1. Au4Ti (space group No. 12), lithium dopant on a titanium site, 1 out of 6: PBEsol substitution energy -0.18 eV
2. AgAl7 (space group R-3m), In substituting for Al (site 1 of 4), 1 in 28: vdW-DF2 (remark: doubtful: it includes the strain energy of another functional's geometry) substitution energy 1.21 eV
3. Sc4AsTe3 (space group No. 65), aluminum dopant on an arsenic site, 1 out of 4: LDA (remark: doubtful: it includes the strain energy of another functional's geometry) substitution energy 2.81 eV
4. SnSi3 (space group P3m1), Ge substituting for Sn (site 2 of 2), 1 in 8: AM05 (remark: doubtful: it includes the strain energy of another functional's geometry) substitution energy -0.40 eV
5. AgAuZr2 (space group No. 139), cadmium dopant on a silver site, 1 out of 8: MACE-MPA-0 (machine-learned potential) substitution energy -0.07 eV
6. orthorhombic SiAs2 (space group Pbam), In substituting for Si (site 1 of 2), 1 in 16: LDA (remark: doubtful: it includes the strain energy of another functional's geometry) substitution energy 0.65 eV
7. Mo7W5 (space group No. 10), lead dopant on a molybdenum site (site 4 of 4), 1 out of 14: MACE-MPA-0 (machine-learned potential) substitution energy 3.20 eV
8. SnSbAs2 (space group No. 160), cadmium dopant on an antimony site, 1 out of 7: GAM (remark: doubtful: it includes the strain energy of another functional's geometry) substitution energy 0.88 eV
9. V2AlC MAX phase (space group P63/mmc), Ag substituting for Al, 1 in 8: vdW-DF2 (remark: doubtful: it includes the strain energy of another functional's geometry) substitution energy 1.49 eV
10. SnZnCuAgSe4 (space group No. 82), bismuth dopant on a tin site, 1 out of 4: HSE06 (remark: doubtful: it includes the strain energy of another functional's geometry) substitution energy 1.36 eV
11. TaSi2 (space group No. 153), iron dopant on a tantalum site, 1 out of 9: SevenNet-0 (machine-learned potential) substitution energy 1.56 eV
12. Zn2SnCdTe4 (space group No. 82), gallium dopant on a cadmium site, 1 out of 4: SevenNet-0 (machine-learned potential) substitution energy 0.53 eV
13. BaH5O3Cl (space group No. 129), strontium dopant on a barium site, 1 out of 4: r²SCAN+rVV10 substitution energy 0.22 eV
14. Pd2Li (space group No. 227), gold dopant on a lithium site, 1 out of 8: PBEsol substitution energy 0.97 eV
15. Al2Au4Sr3 (space group No. 12), copper dopant on a gold site (3-fold site), 1 out of 12: OFR2 (remark: doubtful: it includes the strain energy of another functional's geometry) substitution energy 1.27 eV
16. trirutile Ta2MgO6, copper dopant on a magnesium site, 1 out of 4: r2SCAN substitution energy 5.29 eV
17. ordered CaSe0.25Te0.75 (space group No. 65), iodine dopant on a selenium site, 1 out of 4: optB86b-vdW (remark: doubtful: it includes the strain energy of another functional's geometry) substitution energy 1.07 eV
18. Zn2HgCd3S6 (space group No. 156), indium dopant on a cadmium site (site 1 of 3), 1 out of 12: PET-OMAD-S (machine-learned potential) substitution energy 0.29 eV
19. 3R-MoS2 (space group No. 160), antimony dopant on a sulfur site (site 2 of 2), 1 out of 32: rVV10 substitution energy 2.41 eV
20. CuAl2O4 (space group I41/amd), Zn substituting for Cu, 1 in 4: r2SCAN (remark: doubtful: it includes the strain energy of another functional's geometry) substitution energy -2.75 eV
21. Co7Ti4Ge6 (space group No. 229), silicon dopant on a germanium site, 1 out of 12: r²SCAN+rVV10 (remark: doubtful: it includes the strain energy of another functional's geometry) substitution energy -0.64 eV
22. wurtzite CdTe (space group P63mc), Si substituting for Te, 1 in 18: SOGGA (remark: doubtful: it includes the strain energy of another functional's geometry) substitution energy 3.15 eV
23. In3AsSb2 (space group No. 1), gallium dopant on an indium site (next to 3 As, 2 In and 1 Sb), 1 out of 18: r2SCAN (remark: doubtful: it includes the strain energy of another functional's geometry) substitution energy 0.13 eV
24. Ga3In3P2As4 (space group No. 156), silicon dopant on an indium site (next to 4 P), 1 out of 9: N12 (remark: doubtful) substitution energy 0.74 eV
25. A15 SnTa3, lutetium dopant on a tin site, 1 out of 8: r2SCAN substitution energy 1.59 eV
26. Zr2IBr5 (space group Amm2), Te substituting for I, 1 in 4: HSE06+D3(BJ) substitution energy 0.97 eV
27. PtSn2HfSe8 (space group No. 156), gallium dopant on a tin site (site 1 of 2), 1 out of 6: PET-OMat-S+D3(BJ) (machine-learned potential) substitution energy 0.48 eV
28. 6R-TaSe2, phosphorus dopant on a selenium site (site 1 of 4), 1 out of 16: r²SCAN+D3(BJ) substitution energy 0.87 eV
29. GaRh2LaGe (space group No. 107), copper dopant on a gallium site, 1 out of 5: PET-OMat-S (machine-learned potential) substitution energy 1.27 eV
30. Al2Ti5C3 MAX phase, palladium dopant on an aluminum site, 1 out of 8: r2SCAN substitution energy 0.50 eV
31. PdCoY2C (space group No. 123), zinc dopant on a palladium site, 1 out of 6: PBEsol substitution energy 0.75 eV
32. Ti6CSb (space group R-3), Ge substituting for Sb, 1 in 4: PBEsol substitution energy 0.10 eV